Simulation summary

- amorphous InGaZnO4 of low density (5.53 g/cm³), In atom (bonded to 5 O; to 6 O without the defect; 2.64 Å from the defect) at an O vacancy holding one H (charge -1; as H on metal; the missing O was bonded to 2 In and 1 Ga; nearest metals Ga at 2.0 Å, In at 2.6 Å, In at 2.9 Å, Ga at 2.9 Å and Zn at 3.3 Å): r2SCAN (remark: such values missed their lab check, which had only other elements; a learned potential made the glass; metals trap two of the electrons, and in HSE06 such forms are almost never as stable as charge +1) ¹¹⁵In quadrupolar coupling constant C_Q 227 MHz, quadrupolar asymmetry parameter η_Q 0.59